Simulation summary

Within r2SCAN on r2SCAN+rVV10 geometries, an unsupported 4-cation-layer (010) slab cleaved from ferroelectric o-ZrO2 (Pca21) (P ∥ c, 2 H2O(ads) per face, 27 Å² cell) (remark: the same calculation in r2SCAN+rVV10 missed its lab check; the bare film is only metastable; it may have no barrier to the lower form; only metastable) is found to have an energy change from the bare film (per H2O taken up, negative if favorable) of -1.681 eV.
a free-standing (011) film of 12 cation layers cut from polar orthorhombic (Pca21) Hf0.5Zr0.5O2 (polar axis c, Hf and Zr in alternate planes, with 1 × (F⁻ added on the positive face and O replaced by F on the negative face) per 37 Å² cell) was studied in PBEsol on r2SCAN+rVV10 geometries (remark: not checked against measurements; the bare film is only metastable), where its energy change from the bare film (per pair of charges put on the faces, taking up HF and giving off H2O, negative if favorable) equals -4.676 eV.
Within r2SCAN on r2SCAN+rVV10 geometries, a free-standing (011) film of 8 cation layers cut from polar orthorhombic (Pca21) HfO2 (polar axis c, with 5 H2O taken up on each face per 37 Å² cell) (remark: the same calculation in r2SCAN+rVV10 missed its lab check; includes the effect of the field from its faces' net charge; the bare film is only metastable) is found to have an energy change from the bare film (per H2O taken up, negative if favorable) of -1.150 eV.
Within PBEsol on r2SCAN+rVV10 geometries, a free-standing (001) film of 6 cation layers cut from θ (C2/m) Al2O3 (indexed on a 11.8 × 2.9 × 5.6 Å cell, 2×1 cell, with 1 × (O added as a peroxide) on each face per 34 Å² cell) (remark: not checked against measurements) is found to have an energy change from the bare film (per O added as a peroxide, taking up O2, negative if favorable) of -0.668 eV.